First-principles data

At the PBEsol on r²SCAN geometries level, the recoil ejection of Si(OH) from the surface of Si(100)-(2×1), with one OH and one H on each dimer, and every OH on the same side of the row (recoil group: whole Si(OH), direction: outward normal, Si-Si bonds to surface: 3, depth of group's Si below highest atom: 2.04 Å, cell: 1.18 nm², temperature: 0 K) (remark: the same calculation in r2SCAN missed its lab check on differences between elements' cohesive energies) shows an unrelaxed binding energy of Si(OH) (cost of removal as a neutral unit, all atoms fixed) of 6.30 eV.

At the HSE06 on r²SCAN geometries level, the recoil ejection of Cl from the surface of H-terminated Si₀.₅Ge₀.₅(100)-(2×1) (one H per dimer atom) after addition of 4.9 HCl per nm² (Cl knocked outward at 0° to the surface normal, no atom higher, 1 Cl-Si bond to the substrate, 1.22 nm² supercell at 0 K) (remark: not checked against measurements) shows a ΔE for removal of neutral Cl to infinity (all atoms frozen) of 4.44 eV.

According to RPBE on r²SCAN geometries, the recoil ejection of Si(OH) from the surface of α-cristobalite SiO2(101) with 4.9 single silanols per nm² (outward momentum normal to the surface imparted to the entire Si(OH) moiety, attached via 3 Si–O bonds with its Si lying 1.59 Å beneath the topmost atom, 1.63 nm² simulation cell, 0 K) (remark: not checked against measurements) has an unrelaxed binding energy of Si(OH) (cost of removal as a neutral unit, all atoms fixed) of 14.62 eV.